Calculated properties

scandium sulfide (Sc2S3) (Fddd, no. 70), (100)-oriented surface
functional: DFT (r2SCAN)
γ_surf: 0.55 J m-2

magnesium beryllium arsenide (MgBe2As2) (P-3m1, no. 164)
functional: r2SCANh
magnetic moment: 0.00 Bohr magnetons per atom

intermetallic K2CdIn7 (P-4m2, no. 115)
functional: isotropic Eliashberg theory in r2SCAN
Tc (isotropic Migdal–Eliashberg): 0.5 K

ThOTe (P4/nmm, no. 129), temperature: 300, grain: 20, mass of: Te, mass: 32.0
functional: Boltzmann equation in the hybrid HSE06+D3, with Te's mass set to 32
remark: relaxed again to a c axis 17% shorter than its try's
relative coherence contribution to the lattice thermal conductivity at room temperature (BTE, HSE06, mass of one element modified): 1.13 %
Γ_4ph/Γ_total of heat-carrying modes (300 K, BTE, HSE06, modified mass for one element): 3.3 %
Λ50% of κL accumulation (300 K, BTE, HSE06, one element's mass changed): 77.2 nm
lattice thermal conductivity along the a axis at room temperature from the Boltzmann transport equation using HSE06, with the mass of one element altered: 10.49 W/(m·K)
lattice thermal conductivity along the b axis at room temperature from the Boltzmann transport equation in HSE06 with the atomic mass of one element changed: 10.49 W/(m·K)
κph parallel to c at room temperature from the Peierls–Boltzmann equation at the HSE06 level, with one element assigned a different mass: 4.81 W/(m·K)

intermetallic MnAu2 (I4/mmm, no. 139)
functional: DFT (r2SCAN)
ρ_calc: 14.82 g/cm^3
energy relative to competing phases: -13 meV/atom
crystal binding energy relative to isolated atoms: 3.64 eV atom⁻¹
total density of states (TDOS) at EF: 0.32 per eV per atom
lab value: density 15.33 g/cm³ (body-centred tetragonal, powder, Debye-Scherrer X-ray diffraction)

Mg3Hg2Se5 (C2)
functional: DFT (r2SCAN)
computed band gap Eg: 1.52 eV

intermetallic ScCoSn (Pnma, no. 62)
functional: DFT (r2SCAN)
formation energy from the elements: -0.45 eV atom⁻¹

LuGaO3 (P63cm)
functional: r2SCAN, of the electrons alone, at long wavelengths
double refraction: 0.006
real part of the refractive index: 1.991